| Formula | Symmetry | Case | Theory | S at carrier concentration 1e+18 cm⁻³ and T = 900 K [μV/K] | S at carrier concentration 1e+19 cm⁻³ and T = 900 K [μV/K] | S at carrier concentration 1e+20 cm⁻³ and T = 900 K [μV/K] | S at carrier concentration 1e+21 cm⁻³ and T = 900 K [μV/K] |
|---|---|---|---|---|---|---|---|
| ZrCaGe2O7 | C2 | p-type carriers | HSE06 + SOC | 820 | 622 | 424 | 228 |